Computed values

r2SCAN+rVV10 predicts that Pt₂Te₃ (R3̄m) has a net moment of 0.0 μB per atom.
r2SCAN gives Na7Pd4As (P3m1) a net moment of 0.0 μB per atom.
r2SCAN gives K₅InB₆O₁₂ (C2) a net moment of 0.0 μB per atom.
r2SCAN+D4 gives AuSiSb (Cc) a density of 8.14 g/cm³.
PBEsol predicts that Zr₂Cd (I4/mmm) has a volume of 21 Å³ per atom.
r2SCAN gives CeS₂ (Fm3̄m) a rise of pressure for each kelvin at fixed volume and 300 K by r2SCAN of 2.82 MPa/K.
r2SCAN predicts that Ba2AgO3 (Immm) has a density of 6.55 g/cm³, an energy above competing phases of -46 meV/atom, a cohesive energy of 4.62 eV/atom and a states at Fermi level of 0.10 per eV per atom.
r2SCAN gives AgFeSe2 (P-4m2) (remark: or more) a hole mass in the heaviest direction of 50 mₑ.